Calculated properties

| Crystal | Method | Result |
|---|---|---|
| tungsten Σ5(310) boundary with an interstitial oxygen impurity at site #1 | r²SCAN (on a learned potential's structure, mesh ang: 24, spin orbit: True) | E_seg per defect -3.44 eV |
| O/Co(1 ML)/Ni/Co(0001) system subjected to -2% strain | the mean of r²SCAN and BEEF-vdW | adsorption energy E_ads of O at 1/4 monolayer -2.58 eV; differential O adsorption energy from 1/4 to 1/2 ML -1.50 eV; swap energy of the two topmost layers of the oxygen-covered surface 0.13 eV atom⁻¹ |